Computed values

O8Si2SnTi in No. 47 by PBEsol (remark: doubtful: the cell and its end members may not have kept one structure) → energy of mixing from TiSiO4 and SnSiO4 in the Pmmm structure 14.56 meV/atom